crystal & case & functional & remark & smallest distance between an silver atom and any nickel atom [Å] & smallest distance between an silver atom and any silicon atom [Å] & Bader charge of the Ag solute [e] & grain boundary expansion relative to the clean boundary, measured along the boundary normal [Å] \\
\hline
silver substituted for silicon at the (011) twin boundary in MnP-structured NiSi & 3.01 solute atoms/nm² & DFT (r2SCAN) & the solute's site lies off the boundary plane & 2.51 & 2.68 & -0.05 & 0.12 \\